Computed values

Formula	Symmetry	Case	Functional	Result
rhombohedral Ru₂CoAl₄	R3̄m	-	DFT-r2SCAN	density 6.200 g/cm³; mean distance to the nearest neighbour 2.504 Å; lattice constant a 4.144 Å; lattice constant c 19.93 Å; mean distance from the Co site to its 14 nearest neighbours 2.692 Å
tetragonal Ti₆CoPt	I4/mmm	under biaxial strain of +2% in the (001) plane	DFT-PBEsol	volume 15.4 Å³ per atom
orthorhombic Hf₂ZrScNb₄	Cmm2	ordered Cmm2 structure with 0% unlike-atom pairs	DFT-HSE06	calculated band gap 0.00 eV
trigonal Pd₃V₂S₈	P3̄m1	-	rVV10	energy of formation -0.68 eV per atom